1. cubic yttrium oxide, silicon–vacancy defect pair (SiY–VO), charge +2, spin 1/2, on the Y site with 6 O at a mean 2.28 Å, about C1 symmetry, nucleus: Y with 5 O at 2.19 to 2.46 Å, with the most spin: HSE06 (remark: hardly checked against measurements for such a metal; the orbital term is left out, and may be large; the isotropic part lacks core polarization) ⁸⁹Y HFC principal value (smallest in magnitude) -77.1 MHz, yttrium-89 principal hyperfine coupling of intermediate magnitude -78.9 MHz, yttrium-89 principal hyperfine coupling of greatest magnitude -96.1 MHz